compound; symmetry; case; functional; density of electronic states g(E) within roughly 0.2 eV on either side of the Fermi level [states/eV per atom]
BaMgGaSn2; I-4m2; (100) slab, 9.4 Å slab; MS0; 0.430
Ti2Mo; I4/mmm; (001) slab, 4.7 Å slab; DFT (LDA); 1.395